Computed values

Calculations on Sc5Ir4Pd (P4/mmm) with PBEsol yield a volume of 16 Å³/atom.